Simulation summary

1. BaMgS2O8 (R-3), Se substituting for S, 1 in 8: DFT (PBEsol) calculated width of the largest electronic gap close to E_F 4.661 eV, calculated occupied-unoccupied gap 4.661 eV